Relaxed structures from a DFT study of these cases:
- tris(methylcyclopentadienyl)yttrium adsorbed on a full inhibitor layer of aniline (bound by aniline → C6H6N* + ½ H2; 4.5 per nm²) on bare TiN(100)
- the reaction Y(MeCp)3 → C18H20Y* + H* (by C-H scission, on the surface's metal atoms; Y(MeCp)3 = tris(methylcyclopentadienyl)yttrium) at a full inhibitor layer of aniline (bound by aniline → C6H6N* + ½ H2; 4.5 per nm²) on bare TiN(100)
- the reaction Y(MeCp)3 → Y(MeCp)2* + MeCp* (Y(MeCp)3 = tris(methylcyclopentadienyl)yttrium) at a full inhibitor layer of aniline (bound by aniline → C6H6N* + ½ H2; 4.5 per nm²) on bare TiN(100)
- the reaction [C6H5N]H* + Y(MeCp)3 → [C6H5N]Y(MeCp)2* + MeCpH (Y(MeCp)3 = tris(methylcyclopentadienyl)yttrium) at a full inhibitor layer of aniline (bound by aniline → C6H6N* + ½ H2; 4.5 per nm²) on bare TiN(100)
- tris(methylcyclopentadienyl)yttrium adsorbed on a full inhibitor layer of aniline (bound by aniline → C6H6N* + ½ H2; 4.5 per nm²), less one molecule per cell, on bare TiN(100)
- the reaction [C6H5N]H* + Y(MeCp)3 → [C6H5N]Y(MeCp)2* + MeCpH (Y(MeCp)3 = tris(methylcyclopentadienyl)yttrium) at a full inhibitor layer of aniline (bound by aniline → C6H6N* + ½ H2; 4.5 per nm²), less one molecule per cell, on bare TiN(100)
- the reaction Y(MeCp)3 → Y(MeCp)2* + MeCp* (Y(MeCp)3 = tris(methylcyclopentadienyl)yttrium) at a full inhibitor layer of aniline (bound by aniline → C6H6N* + ½ H2; 4.5 per nm²), less one molecule per cell, on bare TiN(100)
- the reaction Y(MeCp)3 → C18H20Y* + H* (by C-H scission, on the surface's metal atoms; Y(MeCp)3 = tris(methylcyclopentadienyl)yttrium) at a full inhibitor layer of aniline (bound by aniline → C6H6N* + ½ H2; 4.5 per nm²), less one molecule per cell, on bare TiN(100)

They can include metastable forms and reference structures, such as a clean host or a free molecule. Learned potentials proposed many of the starting structures, and made any amorphous part.

A slab (C66H69N88Ti80Y, net moment 1 μB), relaxed in r2SCAN+rVV10 with the first 80 atoms held:
304
Lattice="13.3585 0 0 0 13.3585 0 0 0 32.5" pbc="T T F"
N 0 0 6
N 6.679 0 6
Ti 4.676 0.668 6
Ti 11.355 0.668 6
N 2.672 1.336 6
N 9.351 1.336 6
Ti 0.668 2.004 6
Ti 7.347 2.004 6
N 5.343 2.672 6
N 12.023 2.672 6
Ti 3.34 3.34 6
Ti 10.019 3.34 6
N 1.336 4.008 6
N 8.015 4.008 6
Ti 6.011 4.676 6
Ti 12.691 4.676 6
N 4.008 5.343 6
N 10.687 5.343 6
Ti 2.004 6.011 6
Ti 8.683 6.011 6
N 0 6.679 6
N 6.679 6.679 6
Ti 4.676 7.347 6
Ti 11.355 7.347 6
N 2.672 8.015 6
N 9.351 8.015 6
Ti 0.668 8.683 6
Ti 7.347 8.683 6
N 5.343 9.351 6
N 12.023 9.351 6
Ti 3.34 10.019 6
Ti 10.019 10.019 6
N 1.336 10.687 6
N 8.015 10.687 6
Ti 6.011 11.355 6
Ti 12.691 11.355 6
N 4.008 12.023 6
N 10.687 12.023 6
Ti 2.004 12.691 6
Ti 8.683 12.691 6
Ti 0 0 8.112
Ti 6.679 0 8.112
N 4.676 0.668 8.112
N 11.355 0.668 8.112
Ti 2.672 1.336 8.112
Ti 9.351 1.336 8.112
N 0.668 2.004 8.112
N 7.347 2.004 8.112
Ti 5.343 2.672 8.112
Ti 12.023 2.672 8.112
N 3.34 3.34 8.112
N 10.019 3.34 8.112
Ti 1.336 4.008 8.112
Ti 8.015 4.008 8.112
N 6.011 4.676 8.112
N 12.691 4.676 8.112
Ti 4.008 5.343 8.112
Ti 10.687 5.343 8.112
N 2.004 6.011 8.112
N 8.683 6.011 8.112
Ti 0 6.679 8.112
Ti 6.679 6.679 8.112
N 4.676 7.347 8.112
N 11.355 7.347 8.112
Ti 2.672 8.015 8.112
Ti 9.351 8.015 8.112
N 0.668 8.683 8.112
N 7.347 8.683 8.112
Ti 5.343 9.351 8.112
Ti 12.023 9.351 8.112
N 3.34 10.019 8.112
N 10.019 10.019 8.112
Ti 1.336 10.687 8.112
Ti 8.015 10.687 8.112
N 6.011 11.355 8.112
N 12.691 11.355 8.112
Ti 4.008 12.023 8.112
Ti 10.687 12.023 8.112
N 2.004 12.691 8.112
N 8.683 12.691 8.112
Ti 4.695 0.65 10.221
Ti 11.381 0.654 10.219
N 2.678 1.329 10.234
N 9.359 1.337 10.243
Ti 0.676 2.005 10.222
Ti 7.346 2.002 10.227
N 5.338 2.676 10.245
N 12.017 2.682 10.24
Ti 3.314 3.348 10.223
Ti 9.984 3.364 10.229
Ti 6.059 4.679 10.233
Ti 12.737 4.692 10.23
N 4.012 5.339 10.243
N 10.684 5.344 10.248
Ti 1.971 6.004 10.224
Ti 8.637 6.01 10.231
Ti 4.711 7.326 10.22
Ti 11.369 7.33 10.223
N 2.682 8.01 10.241
N 9.353 8.008 10.242
Ti 0.667 8.669 10.235
Ti 7.35 8.676 10.227
N 5.341 9.359 10.242
N 12.015 9.354 10.229
Ti 3.323 10.035 10.242
Ti 9.986 10.035 10.222
Ti 6.054 11.371 10.227
Ti 12.72 11.362 10.227
N 10.684 12.025 10.237
Ti 1.968 12.69 10.238
Ti 8.648 12.69 10.217
N -0.001 0.005 10.252
N 6.678 0.007 10.256
N 1.341 4.003 10.254
N 8.016 4.005 10.264
N -0.001 6.684 10.26
N 6.678 6.681 10.259
N 1.337 10.679 10.255
N 8.016 10.683 10.254
N 4.007 12.022 10.25
Ti 2.649 1.33 12.235
Ti 9.357 1.349 12.227
Ti 5.347 2.652 12.232
Ti 12.038 2.666 12.219
Ti 4.013 5.332 12.238
Ti 10.683 5.35 12.231
Ti 2.675 8.027 12.22
Ti 12.017 9.336 12.198
Ti 5.349 9.354 12.229
Ti 4.002 12.025 12.246
Ti 10.686 12.043 12.242
N 4.653 0.666 12.327
N 11.341 0.683 12.324
N 0.667 2.004 12.308
N 7.346 2.001 12.307
N 3.363 3.329 12.324
N 12.692 4.679 12.341
N 2.023 6.014 12.325
N 11.334 7.347 12.333
N 4.667 7.357 12.309
Ti 9.326 8.017 12.252
N 0.667 8.678 12.342
N 7.346 8.682 12.306
N 10.037 10.024 12.316
N 12.671 11.341 12.323
N 6.014 11.365 12.349
N 8.703 12.699 12.312
N 10.04 3.346 12.361
N 6.003 4.661 12.356
N 8.683 6.026 12.355
N 3.353 10.014 12.401
Ti 1.361 10.688 12.363
N 2.008 12.69 12.378
Ti 1.372 3.992 12.508
Ti 13.351 6.677 12.5
Ti 8.046 10.685 12.497
Ti 13.327 13.347 12.454
Ti 6.672 13.354 12.51
Ti 8.01 4 12.558
Ti 6.636 6.692 12.568
H 3.788 6.421 14.248
H 10.001 8.686 14.181
H 3.088 1.734 14.312
N 13.203 0.052 14.475
N 6.709 0.243 14.47
N 1.449 3.898 14.478
N 8.187 3.861 14.532
H 11.919 4.627 14.494
N 6.476 6.769 14.526
N 0.008 6.855 14.523
H 0.075 10.04 14.544
N 8.062 10.541 14.474
H 10.972 11.857 14.491
N 0.849 10.696 14.631
H 5.112 11.442 14.587
H 0.419 11.642 14.633
H 7.24 1.073 14.725
H 5.524 3.497 14.672
H 0.624 0.592 14.849
H 9.163 3.98 14.795
H 0.562 7.649 14.829
H 0.985 4.716 14.862
H 7.39 6.943 14.945
H 7.433 11.212 14.907
C 9.387 8.589 15.074
C 10.969 12.71 15.179
C 12.129 0.138 15.331
C 2.563 1.872 15.257
C 4.185 6.295 15.251
H 2.368 8.601 15.393
C 8.469 9.617 15.391
C 1.816 3.048 15.482
C 12.042 5.062 15.481
C 5.548 6.536 15.512
C 5.337 11.902 15.546
C 6.047 3.426 15.624
C 12.82 6.23 15.615
C 6.175 13.031 15.597
C 7.434 3.658 15.669
H 10.402 6.814 15.698
C 1.438 10.47 15.925
H 8.999 12.257 15.87
H 2.253 5.839 16.021
C 9.711 7.593 15.987
C 9.877 12.868 16.027
H 3.431 0.089 16.065
C 2.139 9.302 16.192
C 2.849 0.977 16.279
C 3.294 5.992 16.269
C 12.165 1.017 16.431
H 10.969 3.496 16.433
H 13.056 1.612 16.59
C 11.514 4.418 16.585
H 4.235 10.444 16.636
H 4.253 3.065 16.713
C 7.994 9.65 16.722
C 4.852 11.326 16.709
C 5.32 3.207 16.78
C 1.459 3.314 16.824
H 0.647 12.291 16.75
C 6.48 0.196 16.869
H 7.11 1.074 16.923
C 8.036 3.673 16.944
C 5.939 6.499 16.867
C 13.037 6.705 16.928
C 1.213 11.39 16.949
H 9.094 3.887 17.016
H 0.914 4.223 17.048
H 7.318 10.446 17.018
C 9.922 0.411 17.083
H 6.981 6.665 17.1
H 0.286 7.593 17.071
H 11.001 10.686 17.217
C 11.088 1.139 17.291
C 9.188 7.616 17.27
C 2.572 9.037 17.487
H 11.671 8.98 17.522
C 2.443 1.24 17.582
C 3.712 5.915 17.589
C 8.359 8.677 17.632
H 9.075 0.524 17.746
H 3.121 8.128 17.682
C 1.774 2.434 17.845
C 11.718 4.908 17.871
C 5.047 6.193 17.875
C 11.52 9.993 17.867
C 5.937 3.201 18.026
C 12.492 6.057 18.024
H 9.44 6.833 17.975
C 5.161 11.856 17.955
C 5.979 12.982 18.022
H 11.16 1.824 18.131
C 7.303 3.444 18.098
C 1.658 11.125 18.235
H 2.685 0.544 18.374
H 3.011 5.658 18.373
C 2.324 9.939 18.511
H 7.958 8.725 18.637
H 11.302 4.4 18.733
H 8.775 11.824 18.785
H 1.477 2.678 18.859
H 5.352 3.024 18.92
H 5.406 6.143 18.897
H 4.774 11.397 18.856
H 6.238 0.054 18.983
H 12.681 6.45 19.017
H 1.439 11.829 19.029
H 7.807 3.462 19.059
C 12.022 10.413 19.109
H 11.415 12.55 19.196
H 2.651 9.719 19.521
C 11.869 11.71 19.697
C 8.585 11.718 19.844
H 7.844 6.798 19.852
H 12.966 8.569 19.934
H 6.999 10.149 19.901
H 10.486 6.815 20.065
C 12.679 9.597 20.089
C 7.673 10.802 20.437
H 6.939 7.985 20.795
H 9.909 13.244 20.77
C 7.682 7.187 20.859
C 9.175 12.462 20.881
C 10.272 7.317 21
Y 10.207 10.016 21.014
C 12.376 11.671 21.002
C 12.887 10.363 21.242
H 7.234 6.379 21.446
C 8.97 7.63 21.482
H 12.407 12.495 21.702
C 7.696 10.984 21.834
H 12.285 7.581 21.908
C 11.216 7.701 21.974
C 8.669 11.977 22.111
H 0.006 10.032 22.154
H 6.418 9.4 22.557
C 9.136 8.25 22.739
C 6.729 10.413 22.818
H 5.826 11.029 22.853
C 10.521 8.311 23.036
H 8.901 12.367 23.093
H 8.343 8.576 23.391
H 7.142 10.393 23.828
H 10.958 8.702 23.944

A slab (C60H63N87Ti80Y), relaxed in r2SCAN+rVV10 with the first 80 atoms held:
291
Lattice="13.3585 0 0 0 13.3585 0 0 0 32.5" pbc="T T F"
N 0 0 6
N 6.679 0 6
Ti 4.676 0.668 6
Ti 11.355 0.668 6
N 2.672 1.336 6
N 9.351 1.336 6
Ti 0.668 2.004 6
Ti 7.347 2.004 6
N 5.343 2.672 6
N 12.023 2.672 6
Ti 3.34 3.34 6
Ti 10.019 3.34 6
N 1.336 4.008 6
N 8.015 4.008 6
Ti 6.011 4.676 6
Ti 12.691 4.676 6
N 4.008 5.343 6
N 10.687 5.343 6
Ti 2.004 6.011 6
Ti 8.683 6.011 6
N 0 6.679 6
N 6.679 6.679 6
Ti 4.676 7.347 6
Ti 11.355 7.347 6
N 2.672 8.015 6
N 9.351 8.015 6
Ti 0.668 8.683 6
Ti 7.347 8.683 6
N 5.343 9.351 6
N 12.023 9.351 6
Ti 3.34 10.019 6
Ti 10.019 10.019 6
N 1.336 10.687 6
N 8.015 10.687 6
Ti 6.011 11.355 6
Ti 12.691 11.355 6
N 4.008 12.023 6
N 10.687 12.023 6
Ti 2.004 12.691 6
Ti 8.683 12.691 6
Ti 0 0 8.112
Ti 6.679 0 8.112
N 4.676 0.668 8.112
N 11.355 0.668 8.112
Ti 2.672 1.336 8.112
Ti 9.351 1.336 8.112
N 0.668 2.004 8.112
N 7.347 2.004 8.112
Ti 5.343 2.672 8.112
Ti 12.023 2.672 8.112
N 3.34 3.34 8.112
N 10.019 3.34 8.112
Ti 1.336 4.008 8.112
Ti 8.015 4.008 8.112
N 6.011 4.676 8.112
N 12.691 4.676 8.112
Ti 4.008 5.343 8.112
Ti 10.687 5.343 8.112
N 2.004 6.011 8.112
N 8.683 6.011 8.112
Ti 0 6.679 8.112
Ti 6.679 6.679 8.112
N 4.676 7.347 8.112
N 11.355 7.347 8.112
Ti 2.672 8.015 8.112
Ti 9.351 8.015 8.112
N 0.668 8.683 8.112
N 7.347 8.683 8.112
Ti 5.343 9.351 8.112
Ti 12.023 9.351 8.112
N 3.34 10.019 8.112
N 10.019 10.019 8.112
Ti 1.336 10.687 8.112
Ti 8.015 10.687 8.112
N 6.011 11.355 8.112
N 12.691 11.355 8.112
Ti 4.008 12.023 8.112
Ti 10.687 12.023 8.112
N 2.004 12.691 8.112
N 8.683 12.691 8.112
N 13.355 0.007 10.242
Ti 4.684 0.656 10.227
Ti 11.342 0.666 10.233
N 2.677 1.332 10.248
N 9.351 1.331 10.238
Ti 0.687 2.027 10.216
Ti 7.36 1.989 10.233
N 5.342 2.678 10.242
N 12.019 2.679 10.239
Ti 3.315 3.346 10.229
Ti 9.988 3.357 10.224
Ti 6.055 4.693 10.231
Ti 12.725 4.689 10.222
N 4.009 5.344 10.247
N 10.688 5.344 10.243
Ti 1.966 6.011 10.231
Ti 8.647 6.007 10.224
Ti 4.7 7.336 10.228
Ti 11.386 7.331 10.222
N 2.68 8.008 10.247
N 9.359 8.011 10.24
Ti 0.677 8.676 10.225
Ti 7.348 8.677 10.235
N 5.338 9.358 10.241
N 12.016 9.353 10.238
Ti 3.307 10.03 10.235
Ti 9.982 10.038 10.22
Ti 12.73 11.34 10.217
Ti 6.055 11.365 10.234
N 4.014 12.02 10.249
N 10.688 12.023 10.244
Ti 1.994 12.683 10.227
Ti 8.645 12.685 10.22
N 6.672 0.004 10.257
N 1.339 4.012 10.256
N 8.016 4 10.258
N 0.001 6.684 10.257
N 6.68 6.685 10.263
N 1.338 10.683 10.254
N 8.015 10.681 10.254
Ti 5.35 2.66 12.22
Ti 12.041 2.662 12.22
Ti 4.01 5.351 12.237
Ti 9.348 8.025 12.219
Ti 5.361 9.341 12.223
Ti 12.038 9.359 12.223
Ti 10.69 12.03 12.229
Ti 13.353 13.35 12.233
N 4.643 0.67 12.327
Ti 9.348 1.329 12.265
Ti 2.648 1.352 12.281
N 0.656 1.996 12.302
N 7.341 1.986 12.308
N 3.362 3.345 12.345
N 10.039 3.345 12.311
N 6.016 4.677 12.348
N 12.673 4.675 12.324
Ti 10.692 5.335 12.251
N 8.703 6.016 12.329
N 4.66 7.351 12.342
N 11.344 7.367 12.317
Ti 2.658 8.019 12.256
N 0.667 8.674 12.305
N 7.357 8.682 12.341
N 3.353 10.025 12.347
N 10.034 10.019 12.342
N 6.012 11.353 12.331
Ti 3.987 12.03 12.25
N 1.999 12.694 12.344
N 8.693 12.699 12.322
N 11.362 0.669 12.383
N 2.013 6.02 12.359
N 12.677 11.365 12.354
Ti 1.369 4.026 12.488
Ti 8.036 3.994 12.496
Ti 6.666 6.666 12.532
Ti 13.323 6.686 12.523
Ti 1.343 10.684 12.502
Ti 6.65 13.347 12.505
Ti 8.058 10.686 12.563
H 10.064 2.032 14.142
H 10.561 6.326 14.222
H 3.205 8.782 14.329
N 6.482 0.118 14.483
N 8.032 3.774 14.471
N 1.261 3.861 14.48
H 4.926 4.76 14.486
N 13.223 6.659 14.504
N 6.68 6.8 14.525
N 1.181 10.538 14.478
N 8.084 10.787 14.513
H 3.134 1.975 14.583
H 5.205 11.113 14.562
H 10.082 9.004 14.697
H 6.997 0.93 14.818
H 0.581 4.529 14.835
H 7.298 7.546 14.841
H 7.528 11.61 14.755
H 7.398 4.423 14.931
H 0.744 6.922 14.946
H 0.512 11.198 14.865
C 2.167 1.677 14.997
C 9.412 1.837 14.991
C 1.154 2.659 15.121
C 10.979 5.938 15.147
C 2.56 8.666 15.199
C 8.469 2.829 15.352
C 12.337 6.186 15.441
C 1.533 9.612 15.417
C 5.027 11.75 15.422
H 10.446 0.039 15.521
C 5.177 5.128 15.476
H 2.808 13.041 15.457
C 5.646 13.017 15.477
C 2.013 0.412 15.553
C 6.106 6.184 15.609
C 9.591 9.236 15.639
C 8.548 10.182 15.657
C 9.734 0.791 15.848
C 0.004 2.318 15.865
H 9.049 5.404 15.861
H 12.578 3.061 15.99
H 3.752 7.082 16.004
C 10.093 5.498 16.12
C 2.941 7.771 16.195
C 0.857 0.085 16.254
C 13.224 1.055 16.417
H 3.891 3.714 16.435
H 3.929 10.245 16.475
C 4.341 11.244 16.523
C 5.442 0.422 16.644
C 4.608 4.515 16.585
H 5.868 1.416 16.692
C 7.996 2.792 16.684
C 0.897 9.579 16.677
H 0.766 12.469 16.719
C 12.749 5.933 16.767
H 10.885 7.969 16.778
C 10.054 8.661 16.816
C 6.438 6.58 16.925
H 0.081 10.27 16.863
C 7.99 10.512 16.913
H 12.322 0.828 16.976
H 7.322 3.576 17.02
H 0.427 6.114 17.029
H 7.19 11.242 16.954
C 9.178 0.723 17.116
H 7.152 7.388 17.063
C 10.52 5.248 17.415
C 2.324 7.786 17.439
C 8.349 1.765 17.538
C 11.857 5.483 17.725
C 1.296 8.702 17.668
C 4.216 11.986 17.689
C 4.764 13.267 17.732
H 12.116 12.17 17.761
H 9.4 13.25 17.77
C 4.948 4.922 17.871
C 5.868 5.96 18.023
C 9.472 8.973 18.039
H 2.149 4.165 18.123
C 8.437 9.905 18.074
H 9.826 4.905 18.171
H 2.644 7.098 18.212
H 2.339 1.235 18.268
H 0.473 3.689 18.277
H 11.739 10.549 18.327
H 7.953 1.759 18.548
H 3.704 11.568 18.547
H 4.662 0.518 18.622
H 0.794 8.731 18.63
C 11.758 11.602 18.623
H 11.457 2.608 18.685
H 4.509 4.438 18.736
H 12.205 5.319 18.737
H 10.72 11.883 18.804
C 1.369 3.929 18.852
H 9.833 8.508 18.948
H 6.147 6.293 19.017
H 7.973 10.168 19.019
H 1.332 11.615 19.125
C 2.272 1.548 19.302
H 1.173 4.84 19.421
C 1.794 2.81 19.747
C 11.479 2.427 19.752
C 12.587 11.801 19.851
H 10.149 0.648 19.983
C 0.647 11.736 19.954
C 2.727 0.824 20.423
C 10.777 1.401 20.44
H 3.168 13.199 20.401
H 12.743 4.082 20.534
Y 0.071 0.885 20.697
C 12.13 3.217 20.721
C 1.905 2.827 21.151
C 12.081 11.933 21.158
C 0.995 11.814 21.319
H 11.035 12 21.413
C 2.467 1.593 21.576
H 1.992 11.777 21.729
C 11.011 1.539 21.822
H 1.626 3.65 21.794
C 11.881 2.65 21.989
C 13.164 11.969 22.066
H 9.682 0.011 22.533
H 2.707 1.319 22.594
C 10.358 0.769 22.927
H 12.224 3.043 22.938
H 13.093 12.039 23.142
H 11.077 0.267 23.579
H 9.765 1.437 23.556

A slab (C60H63N87Ti80Y), relaxed in r2SCAN+rVV10 with the first 80 atoms held:
291
Lattice="13.3585 0 0 0 13.3585 0 0 0 32.5" pbc="T T F"
N 0 0 6
N 6.679 0 6
Ti 4.676 0.668 6
Ti 11.355 0.668 6
N 2.672 1.336 6
N 9.351 1.336 6
Ti 0.668 2.004 6
Ti 7.347 2.004 6
N 5.343 2.672 6
N 12.023 2.672 6
Ti 3.34 3.34 6
Ti 10.019 3.34 6
N 1.336 4.008 6
N 8.015 4.008 6
Ti 6.011 4.676 6
Ti 12.691 4.676 6
N 4.008 5.343 6
N 10.687 5.343 6
Ti 2.004 6.011 6
Ti 8.683 6.011 6
N 0 6.679 6
N 6.679 6.679 6
Ti 4.676 7.347 6
Ti 11.355 7.347 6
N 2.672 8.015 6
N 9.351 8.015 6
Ti 0.668 8.683 6
Ti 7.347 8.683 6
N 5.343 9.351 6
N 12.023 9.351 6
Ti 3.34 10.019 6
Ti 10.019 10.019 6
N 1.336 10.687 6
N 8.015 10.687 6
Ti 6.011 11.355 6
Ti 12.691 11.355 6
N 4.008 12.023 6
N 10.687 12.023 6
Ti 2.004 12.691 6
Ti 8.683 12.691 6
Ti 0 0 8.112
Ti 6.679 0 8.112
N 4.676 0.668 8.112
N 11.355 0.668 8.112
Ti 2.672 1.336 8.112
Ti 9.351 1.336 8.112
N 0.668 2.004 8.112
N 7.347 2.004 8.112
Ti 5.343 2.672 8.112
Ti 12.023 2.672 8.112
N 3.34 3.34 8.112
N 10.019 3.34 8.112
Ti 1.336 4.008 8.112
Ti 8.015 4.008 8.112
N 6.011 4.676 8.112
N 12.691 4.676 8.112
Ti 4.008 5.343 8.112
Ti 10.687 5.343 8.112
N 2.004 6.011 8.112
N 8.683 6.011 8.112
Ti 0 6.679 8.112
Ti 6.679 6.679 8.112
N 4.676 7.347 8.112
N 11.355 7.347 8.112
Ti 2.672 8.015 8.112
Ti 9.351 8.015 8.112
N 0.668 8.683 8.112
N 7.347 8.683 8.112
Ti 5.343 9.351 8.112
Ti 12.023 9.351 8.112
N 3.34 10.019 8.112
N 10.019 10.019 8.112
Ti 1.336 10.687 8.112
Ti 8.015 10.687 8.112
N 6.011 11.355 8.112
N 12.691 11.355 8.112
Ti 4.008 12.023 8.112
Ti 10.687 12.023 8.112
N 2.004 12.691 8.112
N 8.683 12.691 8.112
N 13.353 0.006 10.245
Ti 4.685 0.655 10.227
Ti 11.342 0.667 10.239
N 2.676 1.332 10.247
N 9.351 1.33 10.242
Ti 0.683 2.026 10.216
Ti 7.362 1.991 10.235
N 5.344 2.677 10.241
N 12.019 2.678 10.243
Ti 3.318 3.346 10.224
Ti 9.991 3.351 10.227
Ti 6.055 4.693 10.228
Ti 12.724 4.688 10.223
N 4.011 5.345 10.245
N 10.688 5.343 10.245
Ti 1.968 6.01 10.225
Ti 8.648 6.007 10.225
Ti 4.704 7.336 10.226
Ti 11.383 7.332 10.223
N 2.681 8.009 10.246
N 9.358 8.01 10.244
Ti 0.673 8.675 10.223
Ti 7.348 8.678 10.237
N 5.338 9.359 10.242
N 12.014 9.353 10.238
Ti 3.307 10.032 10.236
Ti 9.981 10.038 10.225
Ti 12.727 11.341 10.221
Ti 6.052 11.364 10.235
N 10.687 12.023 10.247
Ti 1.991 12.683 10.226
Ti 8.645 12.685 10.225
N 6.672 0.004 10.26
N 1.34 4.013 10.251
N 8.018 4.001 10.258
N 0.001 6.683 10.255
N 6.682 6.685 10.263
N 1.337 10.682 10.253
N 8.014 10.681 10.256
N 4.012 12.02 10.251
Ti 5.351 2.661 12.218
Ti 12.045 2.659 12.23
Ti 10.698 5.335 12.246
Ti 4.016 5.351 12.234
Ti 2.662 8.017 12.248
Ti 9.349 8.022 12.226
Ti 5.358 9.343 12.226
Ti 12.035 9.356 12.224
Ti 10.688 12.029 12.232
Ti 13.354 13.346 12.243
N 4.638 0.673 12.318
Ti 9.343 1.333 12.275
Ti 2.645 1.356 12.276
N 0.656 2.002 12.29
N 7.339 1.992 12.312
N 3.366 3.342 12.334
N 10.043 3.342 12.313
N 6.016 4.676 12.34
N 12.678 4.678 12.329
N 2.018 6.022 12.348
N 8.705 6.014 12.335
N 4.662 7.352 12.342
N 11.339 7.362 12.328
N 0.668 8.669 12.297
N 7.356 8.681 12.342
N 10.033 10.019 12.348
N 6.005 11.353 12.337
Ti 3.984 12.03 12.253
N 2 12.693 12.337
N 8.687 12.696 12.33
N 11.361 0.668 12.384
N 3.35 10.023 12.351
N 12.676 11.363 12.357
Ti 1.382 4.041 12.469
Ti 8.042 4.003 12.493
Ti 6.664 6.665 12.528
Ti 13.322 6.691 12.514
Ti 1.341 10.676 12.497
Ti 6.646 13.341 12.504
Ti 8.051 10.685 12.563
H 10.03 1.967 14.199
H 4.81 4.804 14.445
H 10.623 6.141 14.357
H 3.217 8.798 14.366
N 6.417 0.129 14.474
N 8.063 3.81 14.475
N 1.343 3.934 14.467
N 13.266 6.723 14.497
N 6.673 6.758 14.52
N 1.148 10.513 14.467
N 8.04 10.771 14.52
H 3.006 1.875 14.672
H 10.018 8.961 14.704
H 6.893 0.976 14.776
H 0.715 4.658 14.807
H 0.415 11.123 14.813
H 5.24 11.091 14.76
H 7.49 11.597 14.771
H 7.474 4.498 14.936
H 0.776 7.073 14.899
H 7.335 7.456 14.856
C 1.974 1.656 14.959
C 9.286 1.761 14.969
C 1.049 2.724 15.03
C 8.381 2.793 15.325
C 11.131 5.81 15.262
C 2.605 8.731 15.265
H 2.351 12.933 15.324
C 1.628 0.379 15.386
C 5.072 5.156 15.438
C 1.546 9.647 15.446
C 5.474 13.135 15.416
H 10.118 13.201 15.448
C 12.474 6.181 15.479
C 4.927 11.837 15.485
C 13.147 2.468 15.61
C 6.06 6.153 15.589
C 9.487 9.153 15.635
H 12.436 3.284 15.713
C 8.451 10.109 15.652
C 9.448 0.634 15.772
C 0.36 0.136 15.912
C 12.819 1.196 16.043
H 9.322 5.043 16.081
H 3.873 7.25 16.142
H 5.435 1.717 16.343
C 10.362 5.256 16.277
C 3.038 7.916 16.306
H 0.097 12.512 16.285
C 5.076 0.697 16.408
H 3.678 3.829 16.366
H 11.844 1.03 16.485
C 4.452 4.57 16.534
C 7.805 2.711 16.614
H 3.809 10.43 16.648
C 4.15 11.453 16.576
C 0.926 9.658 16.715
C 12.992 5.959 16.775
H 10.736 7.84 16.772
C 9.908 8.535 16.807
H 7.163 3.521 16.949
C 6.411 6.506 16.912
H 0.092 10.331 16.879
C 7.846 10.387 16.899
H 7.043 11.114 16.936
C 8.779 0.525 16.981
H 0.661 6.241 16.974
H 7.172 7.267 17.065
C 8.003 1.602 17.415
C 4.292 0.31 17.478
C 10.894 5.03 17.539
C 2.441 7.981 17.559
C 3.843 12.353 17.588
H 8.883 12.997 17.591
H 11.499 10.818 17.723
H 11.47 12.585 17.688
C 4.811 4.937 17.827
C 12.217 5.403 17.777
C 1.375 8.861 17.751
H 1.796 2.01 17.918
C 5.798 5.908 18
C 9.292 8.811 18.022
C 8.254 9.741 18.054
H 4.04 1.045 18.236
H 0.514 3.149 18.32
H 10.284 4.597 18.322
C 11.359 11.713 18.338
H 7.524 1.56 18.387
H 2.802 7.356 18.366
H 3.26 12.029 18.441
H 2.189 3.644 18.459
H 0.932 12.069 18.52
H 10.733 1.791 18.583
C 1.507 2.801 18.615
H 4.337 4.476 18.685
H 0.887 8.933 18.717
H 10.325 11.68 18.678
H 12.657 5.263 18.758
H 9.627 8.32 18.927
H 6.094 6.207 18.999
H 7.759 9.973 18.991
C 0.363 11.89 19.423
C 12.307 11.734 19.494
C 10.779 1.76 19.663
H 2.712 0.44 19.907
C 1.537 2.323 20.033
H 11.706 3.718 20.174
H 9.801 13.186 20.154
C 10.269 0.738 20.489
C 2.178 1.153 20.516
C 11.282 2.783 20.507
C 0.898 11.687 20.712
Y 12.936 0.667 20.805
C 11.985 11.484 20.842
H 1.943 11.724 20.978
H 0.415 3.9 21.121
C 0.958 2.968 21.151
H 10.99 11.323 21.229
C 13.183 11.478 21.602
C 10.508 1.103 21.832
C 11.115 2.389 21.849
C 1.967 1.064 21.908
C 1.199 2.187 22.301
H 2.332 0.286 22.562
H 10.214 0.538 22.707
H 13.263 11.287 22.663
H 12.209 3.913 22.908
C 11.383 3.217 23.064
H 0.894 2.427 23.309
H 10.502 3.813 23.324
H 11.62 2.599 23.933
